Calculations on 119Sn Mössbauer spectroscopy of Sn4Te2SeS (P2/m) with r2SCAN+rVV10 yield an average isomer shift relative to CaSnO3 or SnO2 of 3.60 mm/s.
With r2SCAN+rVV10, we obtain for 119Sn Mössbauer spectroscopy of Sn3Pb2BaTe6 (C2/m) an average isomer shift relative to CaSnO3 or SnO2 of 3.66 mm/s.
With r²SCAN, we obtain for 119Sn Mössbauer spectroscopy of Sn2GaK5 (P21/m) an average isomer shift relative to CaSnO3 or SnO2 of 2.06 mm/s.
Calculations on the 119Sn Mössbauer spectrum of MgBeSn2P4 (I-4) with r²SCAN yield an average isomer shift relative to CaSnO3 or SnO2 of 1.61 mm/s.
Calculations on 119Sn Mössbauer spectroscopy of Sn2PdRhLa (P21/m) with r²SCAN yield an average isomer shift relative to CaSnO3 or SnO2 of 1.70 mm/s.
With r²SCAN, we obtain for the 119Sn Mössbauer spectrum of Ni12AlSn3 (P4/mmm) an average isomer shift relative to CaSnO3 or SnO2 of 1.41 mm/s.
With r²SCAN, we obtain for 119Sn Mössbauer spectroscopy of Sn3Pd4RhSr2 (P-4m2) an average isomer shift relative to CaSnO3 or SnO2 of 1.82 mm/s.
Calculations on 119Sn Mössbauer spectroscopy of Sn3PtY3 (C2/m) with r²SCAN yield an average isomer shift relative to CaSnO3 or SnO2 of 1.79 mm/s.
With r2SCAN+rVV10, we obtain for the 119Sn Mössbauer spectrum of Sn3Te (P4/mmm) an average isomer shift relative to CaSnO3 or SnO2 of 2.65 mm/s.
Calculations on 119Sn Mössbauer spectroscopy of ordered Zr2.5Ti2.5Sn3 (Amm2) with r²SCAN yield an average isomer shift relative to CaSnO3 or SnO2 of 1.66 mm/s.
With r2SCAN+rVV10, we obtain for 119Sn Mössbauer spectroscopy of ordered SnTe0.25S0.75 (Pmn21) an average isomer shift relative to CaSnO3 or SnO2 of 3.50 mm/s.
With r²SCAN, we obtain for 119Sn Mössbauer spectroscopy of Sn2GaMg4 (P1) an average isomer shift relative to CaSnO3 or SnO2 of 2.24 mm/s.
With r²SCAN, we obtain for 119Sn Mössbauer spectroscopy of ordered Sr0.5Ca0.5Sn (Pmc21) an average isomer shift relative to CaSnO3 or SnO2 of 1.97 mm/s.
Calculations on 119Sn Mössbauer spectroscopy of Sn4Ir3MgSr2 (P-4m2) with r²SCAN yield an average isomer shift relative to CaSnO3 or SnO2 of 1.67 mm/s.
Calculations on 119Sn Mössbauer spectroscopy of Sn5Ga2Y4 (P2/m) with r²SCAN yield an average isomer shift relative to CaSnO3 or SnO2 of 2.03 mm/s.
With r²SCAN, we obtain for 119Sn Mössbauer spectroscopy of Sn6NpLa (P4/mmm) an average isomer shift relative to CaSnO3 or SnO2 of 2.44 mm/s.